Calculated properties

When a neutral missing iridium atom (v_{Ir}) (next to 6 La and 1 Ni) in La₆Ir₂PtNi (R3, No. 146) (vs. pure elements, 30 atoms/cell) is calculated with HSE06 hybrid DFT (remark: doubtful: it includes the strain energy of another functional's geometry), the defect formation enthalpy ΔH_f is 1.82 eV.